α-cristobalite SiO2(101) with 4.9 single silanols per nm², band of the Si-O stretch of OH bonded to Si (mixed with the bend of OH bonded to Si; motion of the slab's own bonds; the lower in wavenumber of 2 such; one mode per cell) at the reacting site after the step Zr-O-H* + HfCl4 → Zr-O-HfCl3* + HCl (earlier: ZrCl4 binds at O-H and loses Cl as HCl, then H2O replaces the grafted group's Cl with OH, releasing HCl (three times)), 1.6 nm² cell by r2SCAN+rVV10 (remark: such values missed their lab check in r2SCAN+rVV10; the product may have lower forms) → harmonic wavenumber 911 cm-1